Simulation summary

We ran r²SCAN+rVV10 on a-Al0.8Mg0.15Si0.05O1.45 (remark: a learned potential made the glass; this method failed its lab check; its conductivities tend to be low) and found that its Allen-Feldman thermal conductivity at 300 K is 1.48 W/(m K) and its thermal diffusivity at 300 K is 0.605 mm²/s.

We ran r²SCAN+rVV10 on a-Zn0.42Sn0.27W0.18Si0.13O1.76 (remark: a learned potential made the glass; this method failed its lab check; its conductivities tend to be low) and found that its Allen-Feldman thermal conductivity at 300 K is 0.610 W/(m K) and its thermal diffusivity at 300 K is 0.263 mm²/s.

When a-Ta0.77La0.12Al0.11O2.27 is calculated with r²SCAN+rVV10 (remark: a learned potential made the glass; this method failed its lab check; its conductivities tend to be low), the Allen-Feldman thermal conductivity at 300 K is 0.657 W/(m K) and the thermal diffusivity at 300 K is 0.301 mm²/s.

When a-Ti0.73Hf0.27O2 is calculated with r²SCAN+rVV10 (remark: a learned potential made the glass; this method failed its lab check; its conductivities tend to be low), the Allen-Feldman thermal conductivity at 300 K is 1.01 W/(m K) and the thermal diffusivity at 300 K is 0.385 mm²/s.

When a-N-Si-B (46 at.% Si and 5 at.% B, balance N, 2.811 g/cc) is calculated with r²SCAN+rVV10 (remark: a learned potential made the glass; this method failed its lab check; its conductivities tend to be low), the Allen-Feldman thermal conductivity at 300 K is 1.20 W/(m K) and the thermal diffusivity at 300 K is 0.595 mm²/s.

We ran r²SCAN+rVV10 on a-As0.05Te0.25Se0.7 (remark: a learned potential made the glass; this method failed its lab check; its conductivities tend to be low) and found that its Allen-Feldman thermal conductivity at 300 K is 0.127 W/(m K) and its thermal diffusivity at 300 K is 0.103 mm²/s.

We ran r²SCAN+rVV10 on a-Hf0.74Ta0.18Ge0.08O2.09 (remark: a learned potential made the glass; this method failed its lab check; its conductivities tend to be low) and found that its Allen-Feldman thermal conductivity at 300 K is 0.786 W/(m K) and its thermal diffusivity at 300 K is 0.321 mm²/s.

When amorphous P14Se47Te39 is calculated with r²SCAN+rVV10 (remark: a learned potential made the glass; this method failed its lab check; its conductivities tend to be low), the Allen-Feldman thermal conductivity at 300 K is 0.132 W/(m K) and the thermal diffusivity at 300 K is 0.107 mm²/s.